Relaxed structures from a DFT study of Bi on Si's site at the perfect screw dislocation in Si (Fd-3m)

They can include metastable forms and reference structures, such as a clean host or a free molecule. Learned potentials proposed many of the starting structures, and made any amorphous part.

The defect in the dipole's cell (BiSi575, charge +1), relaxed in r2SCAN:
576
Lattice="20.3435 -18.8596 1.9249 19.8426 18.8596 -1.9245 0 0 15.3992" pbc="T T T"
Si 28.886 9.822 -0.95
Si 13.285 8.961 -0.688
Si 26.652 9.081 -0.727
Si 13.279 6.607 -0.625
Si 24.411 13.011 -0.572
Si 17.762 5.874 -0.459
Si 24.431 5.928 -0.525
Si 19.973 9.039 -0.491
Si 15.506 9.764 -0.549
Si 22.193 9.846 -0.532
Si 15.508 12.119 -0.517
Si 22.189 12.204 -0.483
Si 19.979 6.683 -0.447
Si 17.724 12.93 -0.444
Si 17.789 3.521 -0.319
Si 17.705 15.286 -0.315
Si 19.915 16.103 -0.292
Si 13.57 -0.453 0.049
Si 15.734 0.364 -0.028
Si 39.068 0.385 0.007
Si 19.855 18.455 -0.047
Si 5.599 0.442 0.08
Si 28.771 0.524 0.307
Si 24.642 -3.506 0.397
Si 13.504 -2.811 0.36
Si 5.491 2.787 0.357
Si 34.532 3.483 0.386
Si 26.863 -2.699 0.539
Si 11.319 -3.7 0.644
Si 32.321 2.633 0.572
Si 7.722 3.509 0.607
Si 11.306 -6.019 0.72
Si 7.712 5.884 0.703
Si 29.144 -6.672 0.838
Si 29.99 6.72 0.892
Si 30.011 9.069 0.943
Si 9.053 -6.68 1.046
Si 9.927 6.652 1.05
Si 9.926 9.015 0.97
Si 31.359 -5.905 1.183
Si 27.744 6.021 1.188
Si 12.162 9.758 1.191
Si 25.542 9.854 1.246
Si 31.351 -3.53 1.278
Si 12.204 2.677 1.35
Si 27.692 3.703 1.302
Si 14.409 5.843 1.347
Si 25.544 12.218 1.304
Si 6.763 -2.662 1.378
Si 16.632 6.64 1.441
Si 23.318 6.71 1.411
Si 16.628 8.995 1.39
Si 23.315 9.067 1.377
Si 18.846 9.805 1.433
Si 14.381 12.908 1.39
Si 4.546 -3.485 1.5
Si 33.583 -2.807 1.525
Si 14.424 3.485 1.493
Si 21.1 5.904 1.485
Si 18.841 12.16 1.474
Si 21.058 12.967 1.465
Si 10.287 -0.549 1.602
Si 18.912 2.735 1.64
Si 25.527 2.793 1.553
Si 21.122 3.548 1.618
Si 21.032 15.321 1.603
Si 33.474 -0.459 1.8
Si 25.49 0.433 1.848
Si 23.327 -0.384 1.921
Si 2.201 0.417 1.905
Si 12.405 0.354 1.883
Si 18.987 0.385 1.905
Si 35.699 0.36 1.902
Si 16.78 -0.431 1.955
Si 6.679 -0.338 2.026
Si 19.184 -16.123 2.191
Si 21.388 -15.303 2.205
Si 21.276 -3.54 2.21
Si 16.832 -2.783 2.187
Si 21.354 -12.948 2.333
Si 19.089 -6.699 2.339
Si 21.307 -5.894 2.349
Si 14.619 -3.586 2.291
Si 23.486 -2.725 2.256
Si 35.662 2.704 2.259
Si 4.37 3.576 2.285
Si 16.89 -12.216 2.373
Si 23.572 -12.145 2.408
Si 16.878 -9.857 2.425
Si 23.568 -9.788 2.44
Si 19.101 -9.055 2.381
Si 14.633 -5.94 2.421
Si 14.665 -13.016 2.472
Si 25.79 -6.628 2.514
Si 10.155 -2.772 2.511
Si 12.413 -9.082 2.628
Si 25.788 -8.983 2.578
Si 12.418 -6.734 2.632
Si 28.037 -3.498 2.583
Si 31.143 3.487 2.589
Si 28.027 -5.865 2.702
Si 8.817 2.868 2.654
Si 31.15 5.856 2.709
Si 28.791 0.559 2.822
Si 8.713 0.563 2.93
Si 28.882 9.852 2.919
Si 7.933 -5.862 3.038
Si 11.06 5.849 3.043
Si 32.509 -6.751 3.106
Si 28.893 2.864 3.102
Si 7.946 -3.494 3.155
Si 30.246 -2.776 3.223
Si 11.063 3.482 3.183
Si 13.284 6.633 3.231
Si 26.647 6.729 3.173
Si 13.278 8.995 3.166
Si 26.655 9.086 3.155
Si 24.427 5.937 3.337
Si 15.506 9.773 3.296
Si 22.189 9.84 3.316
Si 15.502 12.127 3.322
Si 24.407 13.002 3.267
Si 34.714 -3.594 3.441
Si 17.755 5.866 3.389
Si 19.973 6.677 3.399
Si 19.969 9.033 3.356
Si 22.187 12.196 3.364
Si 17.718 12.938 3.405
Si 36.926 -2.787 3.547
Si 3.397 -2.718 3.482
Si 15.561 2.697 3.474
Si 17.776 3.511 3.526
Si 24.43 3.582 3.473
Si 17.698 15.294 3.534
Si 22.227 2.767 3.571
Si 19.909 16.106 3.56
Si 26.758 -0.345 3.719
Si 3.246 -0.378 3.818
Si 36.877 -0.433 3.776
Si 15.605 0.356 3.83
Si 22.284 0.416 3.835
Si 32.494 0.356 3.848
Si 39.084 0.384 3.83
Si 19.838 18.456 3.822
Si 13.38 -0.458 3.931
Si 20.096 -0.404 3.861
Si 5.41 0.438 3.897
Si 22.507 -16.094 4.103
Si 18.038 -15.343 4.136
Si 17.95 -3.57 4.127
Si 20.16 -2.755 4.105
Si 30.378 -0.554 4.131
Si 24.632 -3.489 4.243
Si 13.49 -2.802 4.209
Si 5.481 2.796 4.208
Si 34.52 3.49 4.246
Si 18.012 -12.987 4.277
Si 24.691 -12.93 4.335
Si 20.232 -12.178 4.267
Si 20.223 -9.821 4.308
Si 15.755 -6.724 4.333
Si 22.438 -6.658 4.299
Si 17.973 -5.924 4.257
Si 13.537 -12.236 4.44
Si 15.758 -9.081 4.365
Si 22.445 -9.017 4.35
Si 24.66 -5.851 4.394
Si 26.852 -2.67 4.361
Si 32.3 2.678 4.403
Si 26.914 -12.149 4.506
Si 13.539 -9.883 4.504
Si 26.912 -9.795 4.518
Si 11.259 -3.522 4.459
Si 7.664 3.686 4.494
Si 11.265 -5.895 4.558
Si 7.672 6.004 4.568
Si 29.147 -6.688 4.691
Si 30.012 6.661 4.697
Si 29.141 -9.045 4.765
Si 9.93 9.023 4.821
Si 30.016 9.025 4.771
Si 9.046 -6.65 4.912
Si 9.924 6.665 4.895
Si 31.4 -6.027 5.016
Si 27.797 5.89 5.043
Si 31.411 -3.708 5.089
Si 27.798 3.515 5.142
Si 12.159 9.772 5.068
Si 25.524 9.881 5.096
Si 6.773 -2.693 5.199
Si 12.214 2.649 5.228
Si 14.409 5.831 5.194
Si 16.627 8.997 5.237
Si 23.308 9.071 5.229
Si 25.528 12.234 5.159
Si 14.387 12.894 5.243
Si 4.552 -3.501 5.338
Si 14.433 3.469 5.347
Si 21.09 5.908 5.336
Si 16.631 6.638 5.291
Si 23.306 6.715 5.264
Si 18.848 9.804 5.281
Si 18.844 12.161 5.319
Si 21.063 12.972 5.312
Si 33.597 -2.82 5.37
Si 25.568 2.787 5.388
Si 21.042 15.328 5.448
Si 8.693 0.533 5.451
Si 18.897 2.735 5.487
Si 21.103 3.553 5.468
Si 33.668 -0.459 5.672
Si 6.574 -0.37 5.731
Si 18.965 0.383 5.733
Si 25.679 0.442 5.662
Si 16.776 -0.435 5.759
Si 23.456 -0.375 5.762
Si 2.202 0.415 5.801
Si 35.831 0.359 5.76
Si 12.302 0.324 5.878
Si 19.171 -16.126 6.021
Si 21.383 -15.313 6.045
Si 16.824 -2.785 6.027
Si 14.614 -3.593 6.135
Si 21.286 -3.531 6.064
Si 23.502 -2.717 6.114
Si 35.683 2.7 6.096
Si 4.367 3.575 6.136
Si 21.358 -12.957 6.179
Si 16.885 -12.21 6.224
Si 19.1 -9.05 6.233
Si 19.092 -6.694 6.192
Si 21.312 -5.887 6.201
Si 14.664 -13.013 6.325
Si 23.576 -12.154 6.257
Si 16.879 -9.853 6.276
Si 23.566 -9.798 6.289
Si 14.631 -5.947 6.261
Si 12.405 -9.085 6.447
Si 25.793 -9.017 6.421
Si 12.407 -6.728 6.434
Si 25.785 -6.655 6.357
Si 28.004 -3.506 6.403
Si 8.825 2.755 6.361
Si 31.114 3.489 6.424
Si 28.009 -5.872 6.544
Si 10.164 -2.88 6.506
Si 30.352 -0.588 6.646
Si 31.134 5.859 6.559
Si 28.883 9.829 6.745
Si 10.268 -0.575 6.782
Si 7.912 -5.849 6.9
Si 30.253 -2.893 6.927
Si 11.043 5.845 6.886
Si 32.503 -6.734 7.002
Si 7.915 -3.487 7.036
Si 11.031 3.477 7.006
Si 26.645 6.732 6.965
Si 13.284 8.963 7.01
Si 26.651 9.081 6.972
Si 28.908 2.759 7.083
Si 13.28 6.608 7.075
Si 15.505 9.766 7.147
Si 24.409 13.013 7.13
Si 17.761 5.875 7.241
Si 24.431 5.93 7.174
Si 19.971 9.04 7.21
Si 22.191 9.848 7.17
Si 15.507 12.122 7.176
Si 22.187 12.205 7.218
Si 34.721 -3.617 7.281
Si 3.416 -2.719 7.324
Si 15.578 2.705 7.335
Si 24.432 3.575 7.3
Si 19.977 6.684 7.254
Si 17.723 12.929 7.254
Si 36.924 -2.791 7.406
Si 22.224 2.766 7.404
Si 17.787 3.522 7.383
Si 17.706 15.284 7.381
Si 19.916 16.103 7.406
Si 32.388 0.31 7.538
Si 22.284 0.414 7.637
Si 19.858 18.454 7.65
Si 13.57 -0.452 7.749
Si 3.375 -0.376 7.676
Si 20.078 -0.404 7.687
Si 26.659 -0.374 7.706
Si 36.885 -0.44 7.668
Si 15.734 0.364 7.673
Si 39.073 0.384 7.701
Si 5.599 0.442 7.779
Si 22.501 -16.091 7.954
Si 18.049 -15.337 7.979
Si 17.941 -3.565 7.973
Si 20.153 -2.754 7.951
Si 28.78 0.53 7.973
Si 18.018 -12.984 8.12
Si 20.236 -12.178 8.111
Si 22.436 -6.664 8.148
Si 17.966 -5.92 8.106
Si 24.64 -3.507 8.095
Si 13.504 -2.811 8.06
Si 5.491 2.786 8.056
Si 34.532 3.479 8.076
Si 24.693 -12.93 8.193
Si 20.225 -9.823 8.155
Si 15.753 -9.079 8.215
Si 22.445 -9.02 8.197
Si 15.746 -6.723 8.184
Si 24.659 -5.865 8.241
Si 26.86 -2.7 8.234
Si 32.318 2.639 8.172
Si 13.524 -12.225 8.286
Si 13.524 -9.861 8.349
Si 11.319 -3.699 8.344
Si 7.722 3.509 8.307
Si 26.908 -12.13 8.404
Si 26.908 -9.78 8.396
Si 11.306 -6.018 8.42
Si 7.712 5.883 8.402
Si 29.142 -6.677 8.536
Si 30.002 6.696 8.539
Si 29.144 -9.04 8.616
Si 30.015 9.05 8.62
Si 9.052 -6.675 8.745
Si 9.927 6.651 8.75
Si 9.926 9.014 8.67
Si 31.358 -5.912 8.881
Si 27.717 3.689 8.938
Si 27.757 6.01 8.876
Si 12.162 9.756 8.891
Si 25.542 9.854 8.945
Si 31.349 -3.538 8.972
Si 14.409 5.844 9.047
Si 25.544 12.218 9.004
Si 6.762 -2.66 9.08
Si 12.204 2.677 9.05
Si 16.631 6.643 9.141
Si 23.319 6.711 9.11
Si 16.626 8.999 9.09
Si 23.315 9.067 9.077
Si 18.845 9.805 9.134
Si 14.383 12.899 9.09
Si 4.544 -3.484 9.201
Si 33.595 -2.854 9.205
Si 25.541 2.794 9.228
Si 14.424 3.486 9.194
Si 21.101 5.904 9.185
Si 18.839 12.161 9.175
Si 21.056 12.968 9.166
Si 10.286 -0.548 9.303
Si 18.912 2.735 9.341
Si 21.122 3.548 9.319
Si 21.03 15.322 9.304
Si 33.511 -0.518 9.436
Si 25.497 0.435 9.54
Si 23.333 -0.383 9.619
Si 35.718 0.346 9.599
Si 2.203 0.417 9.604
Si 12.405 0.354 9.584
Si 18.987 0.385 9.606
Si 16.781 -0.431 9.655
Si 6.677 -0.336 9.727
Si 19.183 -16.123 9.863
Si 21.388 -15.303 9.893
Si 21.277 -3.54 9.909
Si 16.831 -2.784 9.886
Si 35.71 2.698 9.913
Si 21.354 -12.949 10.029
Si 19.089 -6.699 10.038
Si 21.307 -5.894 10.048
Si 14.619 -3.587 9.99
Si 23.487 -2.725 9.955
Si 4.368 3.576 9.982
Si 16.889 -12.216 10.069
Si 23.571 -12.147 10.106
Si 16.878 -9.858 10.122
Si 23.566 -9.791 10.139
Si 19.1 -9.055 10.08
Si 14.632 -5.941 10.119
Si 31.051 3.538 10.095
Si 14.664 -13.019 10.156
Si 25.785 -6.635 10.212
Si 10.154 -2.772 10.212
Si 12.413 -9.086 10.322
Si 25.785 -8.988 10.277
Si 12.417 -6.738 10.331
Si 28.023 -3.516 10.276
Si 28.021 -5.879 10.4
Si 8.815 2.868 10.354
Si 31.145 5.88 10.384
Si 28.806 0.554 10.488
Si 8.712 0.563 10.631
Si 28.888 9.837 10.604
Si 7.932 -5.862 10.738
Si 11.059 5.848 10.743
Si 32.509 -6.753 10.807
Si 28.868 2.861 10.77
Si 26.659 9.079 10.849
Si 7.946 -3.494 10.856
Si 30.229 -2.813 10.921
Si 11.062 3.482 10.883
Si 13.283 6.633 10.931
Si 26.655 6.721 10.861
Si 13.277 8.995 10.867
Si 24.433 5.934 11.033
Si 15.505 9.775 10.999
Si 22.19 9.839 11.016
Si 15.5 12.13 11.03
Si 24.408 13.001 10.967
Si 34.721 -3.607 11.14
Si 17.755 5.867 11.089
Si 19.974 6.677 11.099
Si 19.97 9.033 11.057
Si 22.187 12.196 11.064
Si 17.717 12.937 11.107
Si 36.93 -2.795 11.247
Si 3.395 -2.717 11.183
Si 15.563 2.697 11.175
Si 17.778 3.511 11.227
Si 24.447 3.58 11.159
Si 17.697 15.293 11.239
Si 22.239 2.767 11.266
Si 19.907 16.107 11.262
Si 26.771 -0.343 11.411
Si 3.244 -0.377 11.52
Si 36.887 -0.441 11.475
Si 32.515 0.081 11.505
Si 15.605 0.355 11.53
Si 22.29 0.417 11.532
Si 39.092 0.383 11.529
Si 19.837 18.457 11.528
Si 13.38 -0.459 11.631
Si 20.1 -0.403 11.559
Si 5.409 0.438 11.598
Si 22.503 -16.093 11.796
Si 18.074 -15.338 11.82
Si 17.951 -3.568 11.826
Si 20.163 -2.754 11.805
Si 30.336 -0.601 11.833
Si 24.635 -3.487 11.942
Si 13.49 -2.803 11.909
Si 5.477 2.796 11.908
Si 34.751 3.568 11.928
Si 18.018 -12.981 11.97
Si 24.691 -12.931 12.034
Si 20.238 -12.175 11.964
Si 20.226 -9.818 12.007
Si 22.448 -9.015 12.049
Si 15.756 -6.723 12.032
Si 22.439 -6.656 11.998
Si 17.975 -5.922 11.956
Si 13.543 -12.238 12.125
Si 15.76 -9.08 12.063
Si 24.662 -5.85 12.094
Si 26.856 -2.669 12.057
Si 26.913 -12.151 12.206
Si 13.539 -9.883 12.201
Si 26.911 -9.796 12.218
Si 11.258 -3.525 12.158
Bi 32.278 2.66 12.196
Si 7.661 3.685 12.194
Si 11.265 -5.899 12.256
Si 7.671 6.004 12.269
Si 29.146 -6.691 12.392
Si 30.005 6.659 12.39
Si 29.14 -9.048 12.466
Si 9.93 9.023 12.522
Si 30.018 9.024 12.466
Si 9.049 -6.661 12.605
Si 9.923 6.665 12.595
Si 31.399 -6.033 12.72
Si 27.793 5.892 12.743
Si 31.412 -3.715 12.796
Si 27.803 3.519 12.836
Si 12.159 9.771 12.77
Si 25.528 9.876 12.792
Si 6.773 -2.694 12.899
Si 12.214 2.648 12.927
Si 14.409 5.83 12.894
Si 16.627 8.996 12.938
Si 23.311 9.068 12.927
Si 25.53 12.23 12.857
Si 4.552 -3.502 13.038
Si 14.433 3.468 13.046
Si 21.093 5.907 13.034
Si 16.631 6.638 12.99
Si 23.31 6.712 12.961
Si 18.848 9.804 12.981
Si 18.844 12.161 13.021
Si 14.386 12.894 12.957
Si 21.063 12.971 13.013
Si 33.61 -2.857 13.084
Si 25.573 2.784 13.082
Si 21.041 15.328 13.149
Si 8.692 0.532 13.151
Si 18.904 2.735 13.185
Si 21.113 3.552 13.165
Si 33.688 -0.505 13.407
Si 6.573 -0.371 13.431
Si 18.967 0.384 13.431
Si 25.69 0.44 13.359
Si 16.778 -0.435 13.458
Si 23.463 -0.373 13.46
Si 2.2 0.415 13.504
Si 35.839 0.354 13.455
Si 12.302 0.323 13.577
Si 19.18 -16.127 13.72
Si 21.389 -15.313 13.744
Si 16.825 -2.785 13.726
Si 14.614 -3.593 13.835
Si 21.29 -3.526 13.763
Si 23.506 -2.714 13.814
Si 35.728 2.695 13.83
Si 4.364 3.576 13.839
Si 21.359 -12.956 13.879
Si 16.914 -12.183 13.923
Si 19.112 -9.038 13.933
Si 19.099 -6.684 13.891
Si 21.318 -5.881 13.901
Si 14.689 -12.961 14.021
Si 23.577 -12.153 13.957
Si 16.892 -9.832 13.976
Si 23.568 -9.797 13.988
Si 14.632 -5.948 13.961
Si 12.407 -9.087 14.145
Si 25.795 -9.015 14.12
Si 12.408 -6.729 14.133
Si 25.786 -6.653 14.057
Si 28.006 -3.502 14.103
Si 8.824 2.754 14.06
Si 28.011 -5.869 14.244
Si 10.164 -2.882 14.204
Si 31.117 5.952 14.299
Si 30.346 -0.578 14.359
Si 30.968 3.622 14.435
Si 10.268 -0.577 14.481
Si 7.916 -5.857 14.596
Si 30.255 -2.888 14.632
Si 11.043 5.844 14.586
Si 32.504 -6.735 14.707
Si 7.916 -3.493 14.734
Si 11.031 3.477 14.705
Si 26.643 6.733 14.668
Si 28.811 2.762 14.842
Si 34.719 -3.616 15.013
Si 3.415 -2.719 15.024
Si 15.579 2.705 15.033
Si 24.443 3.573 15.003
Si 36.923 -2.788 15.11
Si 22.232 2.766 15.104
Si 32.385 0.317 15.247
Si 22.286 0.414 15.335
Si 3.375 -0.376 15.378
Si 20.079 -0.403 15.385
Si 26.654 -0.375 15.412
Si 36.877 -0.436 15.378
Si 22.497 -16.091 15.66
Si 18.084 -15.337 15.694
Si 17.942 -3.562 15.673
Si 20.154 -2.752 15.65
Si 18.023 -12.981 15.825
Si 20.241 -12.175 15.813
Si 22.439 -6.661 15.849
Si 17.968 -5.917 15.806
Si 24.693 -12.929 15.894
Si 20.228 -9.82 15.856
Si 15.758 -9.074 15.917
Si 22.449 -9.017 15.898
Si 15.748 -6.718 15.884
Si 24.661 -5.863 15.941
Si 13.537 -12.217 16
Si 26.908 -12.128 16.104
Si 13.527 -9.852 16.051
Si 26.91 -9.778 16.096
Si 29.145 -9.036 16.317
